DFT results

| compound | space group | case | functional | remark | result |
|---|---|---|---|---|---|
| Ti2AlN | P63/mmc | Be migration by the interstitial mechanism | r2SCAN meta-GGA | - | transition-state beryllium magnetic moment 0 μ_B; defect relaxation volume in the saddle-point configuration 6.5 Å³; shortest Be-Al interatomic distance at the saddle point 2.13 angstrom; shortest Be-Ti interatomic distance at the saddle point 2.49 angstrom |
| an extra Be atom in amorphous Ru80P20 | - | relaxed from the largest voids, mean over sites | r2SCAN meta-GGA | a learned potential made the glass | magnetic moment of Be at the easiest hop's saddle 0 μ_B; nearest-neighbor distance of Be at the saddle point of the lowest-barrier hop 2.14 angstrom |